[r2SCAN+rVV10] α-cristobalite SiO2(101) surface with 4.9 single silanol groups/nm², reaction O-H* + Al(NMe2)3 → O-Al(NMe2)2* + HNMe2 (first ligand exchange), simulation cell of area 1.63 nm²: highest occupied orbital energy E_HOMO of the unreacted slab (vacuum level at zero) = -8.31 eV, lowest unoccupied energy level of the starting slab with respect to vacuum = -1.60 eV, highest occupied level of the slab relative to the vacuum level after the reaction and removal of any gaseous product = -5.25 eV, vacuum-aligned lowest empty level of the slab after reaction and purge of any gaseous product = -1.12 eV
[r2SCAN+rVV10] H-terminated Ge(111) (one H per surface Ge atom), etch step (*Ge)GeF3 + HF(g) + NH3(g) → *GeH + GeF4(g) + NH3(g) (HF breaking the last Ge-Ge back bond, with NH3 as the proton's relay; once the site has reacted with 2 HF), in-plane cell area of 1.25 nm² (remark: its k-points omit Γ, so the gap may be too wide; may include the relief of strain in an etched pit): highest occupied energy level of the slab relative to vacuum after the reaction step and removal of any gaseous product = -4.70 eV, vacuum-aligned lowest unoccupied level of the product slab, free of gaseous products = -3.14 eV
[r2SCAN+rVV10] β-Si3N4(0001) with 6.0 NH2 and 6.0 NH per nm², reaction N-GaMe2* + NH3 + NH3 → N-GaMe(NH2)* + CH4 + NH3 (co-reactant's ligand exchange; following N-H* + GaMe3 → N-GaMe2* + CH4; the grafted Ga is bonded to one N and one NH2 of the surface), 1.50 nm² cell: highest occupied orbital energy E_HOMO of the unreacted slab (vacuum level at zero) = -4.62 eV, lowest unoccupied energy level of the starting slab with respect to vacuum = -0.79 eV, change in the supercell dipole moment along the outward surface normal from the pre-reaction surface to the TS = 0.50 e Å
[r2SCAN+rVV10] clean Si(001)-2×1 apart from a top layer of Ge, reaction SnH2* → SnH* + H* (decomposition of an adsorbed fragment; the group's H moves to a surface Ge atom that is two bonds from its site) bridging the two atoms of one dimer (Ge and Ge), simulation cell of area 2.36 nm² (remark: its k-points omit Γ, so the gap may be too wide): highest occupied orbital energy E_HOMO of the unreacted slab (vacuum level at zero) = -5.15 eV, lowest unoccupied energy level of the starting slab with respect to vacuum = -4.33 eV
[r2SCAN+rVV10] hydroxylated m-ZrO2(001) surface with 7.5 nm⁻² of bridging OH, reaction O-Zr(C5H5)(NMe2)2* + H2O → O-Zr(C5H5)(NMe2)(OH)* + HNMe2 (co-reactant's ligand exchange; following O-H* + ZrCp(NMe2)3 → O-Zr(C5H5)(NMe2)2* + HNMe2; the grafted Zr is bonded to two O and one OH of the surface), simulation cell of area 1.07 nm²: highest occupied orbital energy E_HOMO of the unreacted slab (vacuum level at zero) = -5.28 eV, lowest unoccupied energy level of the starting slab with respect to vacuum = -2.21 eV, change in the supercell dipole moment along the outward surface normal from the pre-reaction surface to the TS = -0.01 e Å, Hirshfeld charge Q_Hirsh (reacting N, TS) = -0.25 e
[r2SCAN+rVV10] symmetric-dimer (2×1) reconstruction of bare diamond(100), etch step CHF3(g) → CF2 (near the surface, with no covalent bond to it) + F (on 1 C) + H (on 1 C) (CHF3 breaking its C-F bond), in-plane cell area of 1.01 nm² (remark: its k-points omit Γ, so the gap may be too wide; r2SCAN+rVV10's magnetism here may be an artefact): slab valence band maximum (VBM) including surface states, relative to vacuum, before reaction = -5.95 eV, pre-reaction lowest unoccupied energy level of the slab with respect to vacuum = -4.12 eV
[r2SCAN+rVV10] α-Al2O3 (0001) surface without adsorbates, etch step Br2(g) → Br (on 1 Al) + Br (on 1 O), with the surface's O-Al formed (Br2 breaking its Br-Br bond), in-plane cell area of 1.37 nm²: slab valence band maximum (VBM) including surface states, relative to vacuum, before reaction = -6.70 eV, pre-reaction lowest unoccupied energy level of the slab with respect to vacuum = -1.34 eV, shift in the cell's outward dipole moment in the adsorbed-product state, referenced to the surface before the step = -0.68 e Å